La3Ag4Si4 (Immm) / DFT (r2SCAN) / density 6.60 g/cm3 / signed distance to the hull of all other phases (positive above) 29 meV per atom / energy of cohesion 4.36 eV/atom / DOS at E_F 0.42 per eV per atom
Fe3Co2Ga (P-3m1) / DFT (r2SCAN) / density 8.47 g/cm3 / signed distance to the hull of all other phases (positive above) 31 meV per atom / energy of cohesion 4.55 eV/atom / DOS at E_F 0.49 per eV per atom